Calculations on Cr on Ca's site in Ca4SiN4 in P21/c (site 4e at 0.05 0.08 0.38, in the growth that favours it most) with r2SCAN with HSE06 band edges (remark: further charges may be stable) yield a defect formation energy at mid-gap of 1.74 eV.
Calculations on a Mg-for-Sc substitution (Mg$_\text{Sc}$) in In$_{4}$Sc$_{2}$O$_{9}$ in #165 with HSE (remark: further charges may be stable) yield an acceptor ionization energy (-/0) of 0.63 eV and a charge-state transition level (-/0) under the CBM of 3.38 eV.
With r2SCAN+rVV10, we obtain for a random substitutional alloy of Hg$_{x}$V$_{1-x}$Se (x = 0.867) in #216 a ΔH$_{mix}$ of 2.5 meV per atom, a mixing enthalpy interaction parameter of 0.042 eV per shared site, a total spin moment per atom of 0.19 μB per atom, a ρ of 7.60 g/cm3 and an excess volume relative to Vegard's law of 0.4 %.
With r2SCAN+rVV10, we obtain for Sr2RhCu in R3m a layer exfoliation energy of 45.0 meV/Å², an E$_{exf}$ of 175 meV per atom, a single-layer electronic density of states at the Fermi energy of 0.94 per eV per atom, a monolayer WF of 2.82 eV and a monolayer thickness between outermost atomic centers of 3.77 Å.
Calculations on the (001) surface of Mg3Pd4Ga in I4/mmm (ending in 2 Mg over 2 Pd) with r²SCAN yield a workfunction of 3.40 eV.
With r2SCAN with HSE06 band edges, we obtain for an O vacancy (V$_\text{O}$) in NbLaO$_{4}$ in #88 (growth conditions most conducive to defect formation) a defect formation energy at the valence band maximum (q = +2) of -5.53 eV, a defect formation energy at the valence band maximum (q = +1) of -2.07 eV, a defect formation energy at the valence band maximum (q = 0) of 1.91 eV, a defect formation energy at the valence band maximum (q = -1) of 6.93 eV and a defect formation energy at the valence band maximum (q = -2) of 12.41 eV.
Calculations on AgTlTeO$_{3}$ in #45 with HSE yield a calculated monolayer bandgap E$_{g}$ of 3.72 eV.
With r2SCAN+U, we obtain for FeSbO2F2 in C2/c a hull distance of 0.0 meV per atom, a ρ of 5.17 g/cm3 and a SOC-corrected formation energy of -2.069 eV atom⁻¹.